Within r2SCAN+rVV10, amorphous Ge30As28Si12Se30 (remark: a learned potential made the glass) is found to have a density of 4.50 g/cm³.